* Y<sub>4</sub>Rh<sub>3</sub>Pd (P4/mmm): r2SCAN CIE L* 73, redness (a*) 7, b* coordinate in CIELAB colour space 11, chroma C* 13
* ScZr3C4 (P2/c): r2SCAN CIE L* 73, redness (a*) 1, b* coordinate in CIELAB colour space 7, chroma C* 8